Computed values

GaAlSc<sub>2</sub>O<sub>6</sub> [No. 8] was studied in DFT-PBEsol (remark: doubtful: it includes the strain energy of another functional's geometry), where its energy relative to the composition-weighted average of ScAlO<sub>3</sub> and ScGaO<sub>3</sub> in their Cm forms equals -9.970 meV per atom.